First-principles data

Task: estimate the HISS result for the S_O-V_O complex in baddeleyite-type HfO2 (first O site 3-coordinate by Hf, mean 2.08 Å, second O site 3-coordinate by Hf, mean 2.08 Å, spin-only moments 1 μB (charge +1) and 0 μB (charge 0), charge 0 in a higher-lying local minimum).
Answer: mass-weighted displacement ΔQ between the charge states (+1/0) 3.46 amu^½ Å and largest displacement of an atom between the charge states (+1/0) 0.16 Å

Task: estimate the HISS result for the Au_Si-Si_i complex in Si-I (total magnetic moment 1 μB for q = 0 and 0 μB for q = -1, metastable configuration at q = -1) (remark: it has rearranged away from the named sites; one charge is never the lowest (negative U)).
Answer: mass-weighted displacement ΔQ between the charge states (0/-1) 0.23 amu^½ Å and largest displacement of an atom between the charge states (0/-1) 0.01 Å

Task: estimate the hybrid DFT (HSE06) result for O_i point defect near the interface of a-HfO2 on a-InGa3Zn2O8 (0.7 Å from interface 1 in a-HfO2, bonded to 2 O for q = +2 and to 2 Hf + 2 Zn for q = -2) (remark: one site in one model; not converged with the cell's size; this method missed its lab check; includes rebonding).
Answer: mass-weighted displacement ΔQ between the charge states (+2/+1) 8.7 amu^½ Å

Q: What does HSE06+D3(BJ) give for interstitial hydrogen close to the interface of a-Al2O3 on 1L MoS2 (monolayer MoS2, 0.1 Å from interface 2, O CN = 1 at q = +1, Al CN = 1 at q = -1) (remark: one site in one model; one charge is only metastable; includes a wider rearrangement of the stack; its depth differs with its charge; this method missed its lab check; includes rebonding)?
A: The mass-weighted displacement ΔQ between the charge states (+1/-1) is 18.6 amu^½ Å.

Q: What does DFT (r2SCAN) give for Mn_Al in rhombohedral perovskite LaAlO3 (total magnetization (μB): 4 for q = 0, 5 for q = -1)?
A: The mass-weighted displacement ΔQ between the charge states (0/-1) is 2.75 amu^½ Å and the largest displacement of an atom between the charge states (0/-1) is 0.16 Å.

Task: estimate the HISS result for N on C's site next to interstitial N in 4H-SiC (space group P63mc) (on the quasi-cubic site of C, net spin 0 μB at charge +2 and 1 μB at charge +1) (remark: the pair isn't bound at some charges).
Answer: mass-weighted displacement ΔQ between the charge states (+2/+1) 0.82 amu^½ Å and largest displacement of an atom between the charge states (+2/+1) 0.09 Å

Q: What does DFT (r2SCAN) give for Na on Ga's site in zinc-blende GaAs (space group F-43m) (net spin 0 μB at charge 0 and 1 μB at charge -1) (remark: the spin is unsure; may be a broken-symmetry spin state; depends on the cell's size)?
A: The mass-weighted displacement ΔQ between the charge states (0/-1) is 3.61 amu^½ Å and the largest displacement of an atom between the charge states (0/-1) is 0.29 Å.

Q: What does HISS give for Co_Y in bixbyite Y2O3 (Y site with 6 O ligands, mean bond length 2.28 Å, net spin moment 4 μB when the charge is 0 and 3 μB when it is -1)?
A: The mass-weighted displacement ΔQ between the charge states (0/-1) is 1.93 amu^½ Å and the largest displacement of an atom between the charge states (0/-1) is 0.24 Å.

Q: What does DD-r2SCAN give for V_B in zinc-blende BN (total magnetization (μB): 3 for q = 0, 2 for q = -1)?
A: The mass-weighted displacement ΔQ between the charge states (0/-1) is 0.56 amu^½ Å and the largest displacement of an atom between the charge states (0/-1) is 0.06 Å.

Task: estimate the DD-r2SCAN result for F_O in α-quartz GeO2 (total magnetization (μB): 0 for q = +1, 1 for q = 0) (remark: one charge is never the lowest (negative U)).
Answer: mass-weighted displacement ΔQ between the charge states (+1/0) 6.70 amu^½ Å and largest displacement of an atom between the charge states (+1/0) 0.79 Å

Q: What does HISS give for the B_Si-C_Si complex in beta-Si3N4 (total magnetic moment 2 μB for q = +1 and 1 μB for q = 0, metastable configuration at q = +1)?
A: The mass-weighted displacement ΔQ between the charge states (+1/0) is 1.41 amu^½ Å and the largest displacement of an atom between the charge states (+1/0) is 0.20 Å.

Task: estimate the DFT (r2SCAN) result for Sb_N in wurtzite AlN (space group P6_3mc) (total magnetization (μB): 1 for q = +1, 0 for q = 0).
Answer: mass-weighted displacement ΔQ between the charge states (+1/0) 1.51 amu^½ Å and largest displacement of an atom between the charge states (+1/0) 0.19 Å